DFT results

Compound & Space group & Case & Method & Result \\
\hline
Rb3Ag3Sn14Sb6 & Pm-3, #200 & element: Rb & r2SCAN+rVV10, harmonic & lowest Γ-point optical phonon frequency (r2SCAN, negative if imaginary) 22 cm⁻¹; frequency of the top phonon branch at Γ at the r2SCAN level, ignoring LO-TO splitting 179 cm⁻¹; ω_min at cell-doubling q-points (r2SCAN, negative if imaginary) 22 cm⁻¹; phonon ω_min (r2SCAN, negative if imaginary, else 0) 0 cm⁻¹; highest lattice vibrational frequency from the r2SCAN meta-GGA 179 cm⁻¹; mean phonon wavenumber at the r²SCAN level 101 cm⁻¹ \\
Chevrel-phase YMo6S8 & - & - & r2SCAN & net magnetic moment μ 0.00 μB per atom \\